Compound & Space group & Case & Theory & Result \\
\hline
Sc2HfFe & Cmcm & - & r2SCAN & Curie–Weiss temperature 2.1 K; largest spin-wave velocity 80 km/s \\
TaMnP & Pnma & - & r2SCAN+SOC & μ_orb of P (spins ∥ c) 0.002 μB; orbital moment of Ta for a-axis magnetisation -0.006 μB; orbital moment of Mn for a-axis magnetisation 0.077 μB; orbital moment of P for a-axis magnetisation 0.001 μB \\
LaMn2P2 & I4/mmm & - & r2SCAN+SOC & magnetocrystalline anisotropy coefficient 0.24 MJ/m³; magnetocrystalline anisotropy energy 0.069 meV per magnetic atom \\
CrMnP2 & P2_1/m & - & r2SCAN+SOC & magnetocrystalline anisotropy coefficient 0.070 MJ/m³; magnetocrystalline anisotropy energy 0.013 meV per magnetic atom \\
Rb2LiNpCl6 & C2/m & - & r2SCAN+rVV10 & shortest Li–Cl bond length 2.55 Å; shortest Np–Cl bond length 2.72 Å; shortest Rb–Cl bond length 3.30 Å \\
CsB3O5 & P2_12_12_1 & 300 K & r2SCAN & isotopically pure lattice thermal conductivity 1.5 W/(m K); heat-capacity-weighted relative anharmonic linewidth (% of phonon frequency) 2.9 \\
Rb2NaHgCl5 & Cmc2_1 & - & r2SCAN+rVV10 & electric field gradient V_zz at Hg -19.6 ×10²¹ V/m²; EFG asymmetry parameter η at the Hg site 0.63 \\
SrIrSbO6 & P-31c & - & r2SCAN & electric field gradient V_zz at Ir -30.9 ×10²¹ V/m²; EFG asymmetry parameter η at the Ir site 0.00 \\